Simulation summary

compound  space group  system  method  remark  energy of substitution [eV]
Zr3SSe4Te  No. 156  As incorporated on the S sublattice (As_S), 1/4 substitution  HSE06+D3(BJ)  -  2.35
Cd3HgSe2Te2  No. 35  Sb incorporated on the Te sublattice (Sb_Te), 1/8 substitution  DFT-HSE06  doubtful  1.96
IrCo3Ag3Cu  No. 115  Rh incorporated on the Ir sublattice (Rh_Ir), 1/4 substitution  SevenNet-0 (machine-learned potential)  doubtful: it relaxed to a cell whose proportions differ from the given one's by over 8%  -0.53
Hg7Se3Te4  No. 8  Li incorporated on the Hg sublattice (Li_Hg) (site 6 of 7), 1/21 substitution  r²SCAN+SOC  doubtful: it includes the strain energy of another functional's geometry  -1.32
Ta2MoAlN2  No. 11  Ti incorporated on the Ta sublattice (Ti_Ta) (site 1 of 2), 1/8 substitution  r²SCAN+SOC  doubtful: it includes the strain energy of another functional's geometry  -1.50
NaHgPbSb  No. 216  Se incorporated on the Sb sublattice (Se_Sb), 1/8 substitution  DFT-PBEsol  -  -0.54
magnesium aluminum oxide spinel  -  Zn incorporated on the Mg sublattice (Zn_Mg), 1/8 substitution  DFT-PBEsol  -  2.41
HfPtSi  Pnma  Fe substituting for Si, 1 in 8  r²SCAN+rVV10  -  2.49
5H-CaAlSi  P-6m2  Ti substituting for Ca (site 3 of 3), 1 in 15  vdW-DF2  -  1.48
HfZrMoRh  No. 99  Ag incorporated on the Rh sublattice (Ag_Rh), 1/8 substitution  optB88-vdW  doubtful: it includes the strain energy of another functional's geometry  1.56
chalcopyrite magnesium silicon arsenide  No. 122  Co incorporated on the Si sublattice (Co_Si), 1/10 substitution  N12  doubtful  1.77
akimotoite (MgSiO3)  R-3  As substituting for Mg, 1 in 8  DFT-PBEsol  -  8.27
AuCuSn2  No. 156  Cd incorporated on the Sn sublattice (Cd_Sn) (site 1 of 8), 1/24 substitution  DFT-HSE06  doubtful  0.05
L12 FePd3  -  Na incorporated on the Pd sublattice (Na_Pd), 1/24 substitution  optPBE-vdW  doubtful: it includes the strain energy of another functional's geometry  0.74
MgLa2Al  P4/mmm  Zn substituting for Al, 1 in 8  rev-vdW-DF2  doubtful: it includes the strain energy of another functional's geometry  0.07
Zn4S3Se  No. 160  Cu incorporated on the Zn sublattice (Cu_Zn) (site 3 of 4), 1/16 substitution  vdW-DF2  doubtful: it includes the strain energy of another functional's geometry  1.90
chalcopyrite ZnSnAs2  I-42d  P substituting for As, 1 in 16  MS-PBEl  doubtful: it includes the strain energy of another functional's geometry  0.03
MgGaAlO4  No. 8  Zn incorporated on the Al sublattice (Zn_Al) (6-fold site), 1/8 substitution  DFT-PBEsol  -  5.86
HfNi2Si2  No. 139  Al incorporated on the Ni sublattice (Al_Ni), 1/10 substitution  r²SCAN-L  doubtful: it includes the strain energy of another functional's geometry  0.96
SbBO3  -  P incorporated on the Sb sublattice (P_Sb) in a sheet, 1/6 substitution  SevenNet-l3i5 (machine-learned potential)  -  -0.28
In4Al3P3As4  Cm  Si substituting for Al (site 2 of 3), 1 in 9  DFT-PBEsol  doubtful  1.60
In2S3  I41/amd  As substituting for S (site 1 of 3), 1 in 24  DFT (LDA)  doubtful: it includes the strain energy of another functional's geometry  2.34
TiTaGe  No. 139  Nb incorporated on the Ta sublattice (Nb_Ta), 1/10 substitution  AM05  doubtful: it includes the strain energy of another functional's geometry  -0.18
Ti4GaSn  No. 187  Ge incorporated on the Ga sublattice (Ge_Ga), 1/6 substitution  r²SCAN+SOC  doubtful: it includes the strain energy of another functional's geometry  -0.37
Ti3Al7  No. 2  Ga incorporated on the Al sublattice (Ga_Al) (site 3 of 4), 1/21 substitution  rev-vdW-DF2  doubtful: it includes the strain energy of another functional's geometry  0.01
TaGe  No. 198  Si incorporated on the Ge sublattice (Si_Ge), 1/16 substitution  r²SCAN+SOC  doubtful: it includes the strain energy of another functional's geometry  -0.26
thortveitite-type indium germanate  -  P incorporated on the In sublattice (P_In), 1/6 substitution  MACE-MPA-0 (machine-learned potential)  -  2.06
HfMoCN  No. 157  W incorporated on the Mo sublattice (W_Mo) (3-fold site), 1/9 substitution  r²SCAN+SOC  doubtful: it includes the strain energy of another functional's geometry  0.17
Cd2Zn2SeTe3  No. 5  S incorporated on the Te sublattice (S_Te) (site 1 of 2), 1/12 substitution  DFT-PBEsol  -  -0.40
MgZnSnO4  No. 8  S incorporated on the O sublattice (S_O) (site 5 of 6), 1/16 substitution  SevenNet-l3i5 (machine-learned potential)  -  2.93
Bi2Sb4S2Te7  No. 156  Cl incorporated on the Te sublattice (Cl_Te) (site 5 of 7), 1/21 substitution  SevenNet-0+D3(BJ) (machine-learned potential)  -  -1.05
wolframite-type NiMoO4  P2/c  Rh substituting for Ni, 1 in 4  DFT-HSE06  not the ground state; doubtful: it includes the strain energy of another functional's geometry  2.25